Computed values

At the HSE06 hybrid DFT level, Ca₂Pb₄Te₃Se₃ [Pmmm] shows a volume of 31.4 Å³/atom.
According to rev-vdW-DF2, Ba₂Bi₃SbO₈ [Cm] has a volume of 20.0 Å³/atom.
At the DFT (PBEsol) level, Sr2TiMoO6 [P4/mmm] shows a volume of 12.1 Å³/atom.
According to DFT (PBEsol), La₄ZnCdAs₈ [I-42m] has a volume of 23.8 Å³/atom.
According to rev-vdW-DF2, Sn₄Cd₃HgSe₈ [R3m] has a volume of 30.5 Å³/atom.
At the r2SCAN meta-GGA level, Li₃BiO₄ [Fmmm] shows a volume of 9.9 Å³/atom.
At the HSE06 hybrid DFT level, Mg2GaAl3O8 [R3m] shows a volume of 9.5 Å³/atom.
According to SevenNet-l3i5 (machine-learned potential), Hf₂TaIr [P4/mmm] (remark: doubtful: it relaxed to a cell whose proportions differ from the given one's by over 8%) has a volume of 19.0 Å³/atom.